The band of the O-H stretch of OH bonded to Si (one mode per cell) at the reacting site before the step O-SiMe3* + MgCp2 → O-Mg(C5H5)* + Si(C5H5)Me3 (earlier: SiMe3(NMe2) binds at O-H and loses NMe2 as HNMe2) on low-cristobalite SiO₂(101) (single-silanol coverage: 4.9 nm⁻²) (cell area 1.6 nm²) was studied in PBEsol (remark: not checked against measurements), where its infrared intensity (per cell, field normal to the surface) equals 32 km/mol.